crystal; system; method; remark; result
CuAu-I ordered In0.5Ga0.5As; C_As–C_As complex, In and Ga in alternate (001) planes (the real alloy is mostly random), charge +2, C1 symmetry, local vibrational mode: the highest of 4 found about its light atoms, mainly a stretch of C-C; r²SCAN; -; "harmonic frequency 1894 1/cm; harmonic vibrational frequency (64-site supercell, single k-point) 1899 1/cm; harmonic frequency with both ¹²C atoms of the defect replaced by ¹³C 1820 1/cm"
a-GaZnO (Ga:Zn = 1:1); "O atom (of a hydroxyl; neighbours Ga at 1.83 Å (which has 4 O), Ga at 1.92 Å (5 O); H at 1.013 Å; 1.01 Å from the defect) at interstitial H (charge +1; as a hydroxyl; nearest metals Zn at 2.5 Å, Ga at 2.5 Å, Ga at 2.5 Å, Ga at 2.6 Å and Zn at 2.8 Å)"; r²SCAN; "such values missed their lab check; a learned potential made the glass; includes a lasting rearrangement of the glass"; "¹⁷O quadrupole coupling C_Q (eQV_zz/h) 7.39 MHz; asymmetry parameter η of the electric field gradient tensor 0.35"
hydroxylated wurtzite ZnO(0001) (5.6 bridging OH/nm²); band of the O-H stretch of hydrogen-bonded OH bonded to Hf and Zn (one mode per cell) at the reacting site after the step O-H* + HfCl4 → O-HfCl3* + HCl, 1.1 nm² cell; rev-vdW-DF2; "such values missed their lab check in r2SCAN+rVV10; the slab has an unscreened polarization field; the product may have lower forms"; harmonic vibrational frequency 1843 1/cm
bare InP(110) surface; "reaction Ga(C2H5)3(g) → Ga(C2H5)2* + C2H5* (dissociative adsorption; Ga(C2H5)2 goes to the P atom and C2H5 to the In atom) at two top atoms that face each other across a trough (bare In and bare P), 1.47 nm² cell"; RPBE//r²SCAN+rVV10; r2SCAN+rVV10 missed its lab check on barriers; "energy barrier measured from the adsorbed state 0.13 eV; transition-state energy relative to the separated reactants 0.23 eV; backward reaction barrier 0.10 eV; overall energy barrier (largest rise from any state to a later one) 0.23 eV"